First-principles data

Formula & Space group & Case & Method & net magnetization [μ_B/atom] \\
\hline
H$_4$CoO$_2$BrCl & Cm, #8 & AFM, alternating (010) planes & AM05 & 0.00 \\